Computed values

Formula; Space group; Functional; Longitudinal speed of sound in a polycrystal [km/s]; Transverse speed of sound in a polycrystal [km/s]; Elastic Debye temperature [K]
cubic Cu6SnWSe8; F-43m; PET-MAD-S 1.6 (machine-learned potential); 3.611; 1.841; 217.7